Calculated properties

According to rev-vdW-DF2 with spin-orbit coupling, 5-layer WS2 with AbA BcB AbA CaC AbA stacking (bottom-up stacking notation, uppercase anions) (remark: not checked against measurements) has a conduction band edge at a fraction 0.53 of the path from Γ to K with respect to the vacuum level above the slab of -4.404 eV, a contribution of layer 1 from the bottom to the conduction band minimum of 4 %, a contribution of layer 2 from the bottom to the conduction band minimum of 10 %, a contribution of layer 3 from the bottom to the conduction band minimum of 28 %, a contribution of layer 4 from the bottom to the conduction band minimum of 43 % and a contribution of layer 5 from the bottom to the conduction band minimum of 14 %. At the rev-vdW-DF2 with spin-orbit coupling level, 5L MoS2 (AbA CaC AcA CaC AbA) (bottom-up stacking notation, uppercase anions) (remark: not checked against measurements) shows a conduction band edge at a fraction 0.53 of the path from Γ to K with respect to the vacuum level above the slab of -4.665 eV, a contribution of layer 1 from the bottom to the conduction band minimum of 6 %, a contribution of layer 2 from the bottom to the conduction band minimum of 27 %, a contribution of layer 3 from the bottom to the conduction band minimum of 33 %, a contribution of layer 4 from the bottom to the conduction band minimum of 27 % and a contribution of layer 5 from the bottom to the conduction band minimum of 6 %.